[GGA-PBEsol] YGa3 [Pm-3m]: density of states within about 0.4 eV of the Fermi level = 0.395 states/eV per atom, highest zone-centre vibration of the computed cell = 221.5 cm⁻¹
[LAK] orthorhombic TaNbWMo [#65]: density of states within about 0.4 eV of the Fermi level = 0.741 states/eV per atom
[r²SCAN] monoclinic La4CuO7 [#12], +1.6% uniaxial strain along [100]: density of states within about 0.4 eV of the Fermi level = 0.063 states/eV per atom, energy relative to the unstrained cell = 1.441 meV/atom, uniaxial stress, positive in tension = 2.010 GPa
[DFT-LDA] SrLi6Zn4 [P-6m2]: density of states within about 0.4 eV of the Fermi level = 0.501 states/eV per atom
[GAM] monoclinic BaPdGa [#14], on the lattice of CaPdGa: density of states within about 0.4 eV of the Fermi level = 0.546 states/eV per atom
[rev-vdW-DF2] WV2MoSe8 [Cm], -1.6% biaxial strain in the (100) plane: density of states within about 0.4 eV of the Fermi level = 0.469 states/eV per atom, energy relative to the unstrained cell = 6.444 meV/atom, mean in-plane stress, positive in tension = -3.331 GPa
[GGA-PBEsol] trigonal Ti3VC2P2 [#164], +1.2% uniaxial strain along [0001]: density of states within about 0.4 eV of the Fermi level = 0.438 states/eV per atom, energy relative to the unstrained cell = 1.431 meV/atom, uniaxial stress, positive in tension = 3.222 GPa
[DFT-LDA] SnMo2S8 [C2/m]: density of states within about 0.4 eV of the Fermi level = 0.439 states/eV per atom
[r²SCAN] rhombohedral Pd3Ni3Ag2AuSn6 [#146], +2% biaxial strain in the (10-10) plane, other dimensions held: density of states within about 0.4 eV of the Fermi level = 0.353 states/eV per atom, energy relative to the unstrained cell = 11.33 meV/atom, mean in-plane stress, positive in tension = 4.723 GPa
[vdW-DF] orthorhombic LaOsAl4 [#51]: density of states within about 0.4 eV of the Fermi level = 0.416 states/eV per atom
[rev-vdW-DF2] rhombohedral Sb4S3 [#166], -0.5% biaxial strain in the (0001) plane: density of states within about 0.4 eV of the Fermi level = 0.132 states/eV per atom, energy relative to the unstrained cell = 0.362 meV/atom, mean in-plane stress, positive in tension = -0.447 GPa
[HSE] trigonal Co3Pt4Cu5 [#156]: density of states within about 0.4 eV of the Fermi level = 0.385 states/eV per atom, spin polarisation near the Fermi level = -16.44 %, largest spin moment on one atom = 2.251 μB
[r²SCAN] tetragonal Hf2MnPt9 [#123], spins ferromagnetic: density of states within about 0.4 eV of the Fermi level = 0.487 states/eV per atom, spin polarisation near the Fermi level = 14.20 %, largest spin moment on one atom = 4.150 μB
[r²SCAN] orthorhombic TiNbCo2Cu [#26]: density of states within about 0.4 eV of the Fermi level = 0.776 states/eV per atom
[GGA-PBEsol] triclinic Ta2Sb2SO [#2]: density of states within about 0.4 eV of the Fermi level = 0.468 states/eV per atom
[HSE03] tetragonal TaRuCoGa [#129]: density of states within about 0.4 eV of the Fermi level = 0.254 states/eV per atom